Computed values

When In2PAs (P-4m2) (-1% uniaxial strain along [001]) is calculated with PBEsol, the lattice constant a is 4.244 Å, the lattice constant c is 5.917 Å, the density is 5.228 g/cm³, the mean distance to the nearest neighbour is 2.573 Å, the shortest distance from P to its first shell of neighbours is 2.558 Å and the longest distance from P to its first shell of neighbours is 2.558 Å.

We ran PBE on monoclinic SnSi₇ (#6) ((001)-plane biaxial strain: -1%) and found that its lattice constant a is 7.858 Å, its lattice constant b is 3.923 Å, its lattice constant c is 11.97 Å, its density is 3.003 g/cm³, its mean distance to the nearest neighbour is 2.385 Å and its shortest distance from Sn to its first shell of neighbours is 2.538 Å.